{"formula": "La2Sc2HfZrPt4", "sg": "C222, #21", "xc": "HSE06", "formation energy [eV atom⁻¹]": -1.08}
{"formula": "tantalum tungsten arsenide TaWAs2", "sg": "Imm2, #44", "xc": "BEEF-vdW", "formation energy [eV atom⁻¹]": -0.14}